Simulation summary

With DFT (PBEsol), we obtain for a carbon-on-nitrogen substitution (6-fold site) in Ba₂VN₃ in Cmcm (1 of 18 replaced) a net spin moment of the cell of 1 μB and a largest spin moment on one atom of 0.288 μB. With DFT (LDA), we obtain for Al substituting for Cr in 2H-CrS2 in P63/mmc (1 in 8) (remark: doubtful: the moment doesn't fit the electron count, so bands are partly filled on this k-mesh) a net spin moment of the cell of 2.734 μB and a largest spin moment on one atom of 1.094 μB.